Calculated properties

## 3R-MoS2 in R3m, interstitial Ti
r2SCAN+rVV10 results
remark: this charge state isn't settled
distance between Ti and its nearest neighbor S in the +1 charge state: 2.40 Å

## greenockite (CdS), Ti interstitial defect
HSE06 results
remark: this charge state isn't settled
distance between Ti and its nearest neighbor S in the +3 charge state: 2.38 Å
distance between Ti and its nearest neighbor S in the +2 charge state: 2.69 Å